Calculated properties

Within DFT-PBE, chalcopyrite copper indium diselenide(110) (8.3 Å film) is found to have a γ_surf of 0.31 J/m^2.